Compound	Space group	Functional	Density of states within about 0.4 eV of the Fermi level [states/eV per atom]	Spin polarisation near the Fermi level [%]	Largest spin moment on one atom [μB]
CoFe2Si	I-4m2	optB88-vdW	0.600	1.93	2.586